Formula  Space group  Case  Method  Mean atomic volume [Å3/atom]
TaNbAsP  Imm2  -2% biaxial strain in the (001) plane  MACE-MPA-0 (machine-learned potential)  16.2